DFT results

Calculations on bis(ethylcyclopentadienyl)ruthenium adsorbed on a full inhibitor layer of 3-hexyne (bound by hexyne + H* → C6H11*; 3.1 per nm²) on TiN(111) ending in a complete oxygen layer at the would-be nitrogen sites, with every third O atom bonded to H (surface cell area 1.62 nm²) with optB88-vdW//r2SCAN+rVV10 (remark: not checked against measurements) yield an E$_{ads}$ of the molecule (negative = bound) of -0.82 eV.

With r2SCAN+rVV10, we obtain for tetrakis(dimethylamido)zirconium adsorbed on a full inhibitor layer of butanethiol (bound by BuSH → C4H9S* + ½ H2; 6.1 per nm²), less one molecule per cell, on bare (110) face of tungsten (surface cell area 1.48 nm²) (remark: not checked against measurements; the reference layer relaxed to a lower form) an E$_{ads}$ of the molecule (negative = bound) of -0.70 eV.

With r2SCAN+rVV10, we obtain for H2O adsorbed on a full inhibitor layer of butyltrihydroxysilane (bound by Si(nBu)(OH)3 + OH* → SiC4H11O3* + H2O; 4.2 per nm²) on a-HfO$_2$ with a surface OH coverage of 6.7 per nm² (surface cell area 1.19 nm²) (remark: this method missed its lab check on layers' densities and losses; one patch of a glass that a learned potential made; the reference surface relaxed to a lower form) an E$_{ads}$ of the molecule (negative = bound) of -0.88 eV.

Calculations on bis(N,N'-diisopropylacetamidinato)manganese adsorbed on SiOCH, modeled as methylated amorphous SiO$_2$ with 2.8 Si-CH$_3$ and 1.4 OH per nm² (surface cell area 1.45 nm²) with ωB97M-V//r2SCAN+rVV10 (remark: not checked against measurements; one patch of a glass that a learned potential made; the slab may have a lower form) yield an E$_{ads}$ of the molecule (negative = bound) of -1.18 eV.